Simulation summary

Within DFT (PBEsol), Co substituting for Pt in Pt (space group Fm-3m) (1 in 27) is found to have a lattice parameter along the a axis of 3.905 Å, a mean distance between the dopant and its 12 nearest neighbours of 2.724 Å and a volumetric strain based on volume per atom of -0.843 %. Sr2HfZrO6 (space group I4/m) was studied in DFT (PBE), where its atomic volume equals 14.1 Å³ per atom. A Sn-on-Si substitution (Sn$_\text{Si}$) (next to 4 Al, 2 In and 3 Mg) in Al$_{2}$InMgSi$_{2}$ (space group No. 31) (site fraction 1/8) was studied in BLYP, where its density of states within about 0.4 eV of the Fermi energy equals 0.339 states/eV per atom. The (100) surface plane of Cd$_{3}$STe$_{2}$ (space group No. 119) (film 4.5 angstroms in thickness) was studied in HSE06@PBE, where its calculated lowest direct band-gap energy E$_{dir}$ equals 2.321 eV. The neutral B interstitial (B$_\text{i}$) in Al$_{4}$CuRu (space group No. 123) (24-atom simulation cell, with respect to the elemental phases) was studied in DFT (PBEsol), where its defect formation energy equals 0.18 eV. Within WC, an ultrathin sheet of Hf$_{3}$S$_{4}$Se$_{2}$ (remark: doubtful) is found to have a conduction band minimum below the vacuum level of 5.02 eV. Within SevenNet-0 (machine-learned potential), high-temperature barium metagermanate is found to have an E$_{f}$ of -2.34 eV per atom. The (010) surface plane of Ta$_{4}$ZrC$_{5}$ (space group No. 71) (film 9.0 angstroms in thickness) was studied in DFT (PBE), where its calculated energy gap equals 0.00 eV. Within DFT (PBEsol), Ta$_{2}$YLaO$_{8}$ (space group No. 8) is found to have a mixing energy relative to LaTaO$_{4}$ and YTaO$_{4}$ in the C2/m structure of 11.27 meV per atom. Within PET-OMat-S (machine-learned potential), the (010) surface plane of GeSi$_{3}$C$_{4}$ (space group No. 8) (film 7.1 angstroms in thickness) is found to have a surface energy per unit area of 0.96 J m-2. The (001) surface plane of C11b moly disilicide (film 7.8 angstroms in thickness) was studied in DFT-LDA, where its density of states within about 0.2 eV of the Fermi energy equals 0.472 states/eV per atom. Within revPBE+D3(BJ), the (100) surface plane of AlGaInN$_{3}$ (space group No. 4) (film 14.7 angstroms in thickness) (remark: doubtful: it includes the strain energy of another functional's geometry) is found to have a surface energy per unit area of 2.14 J m-2.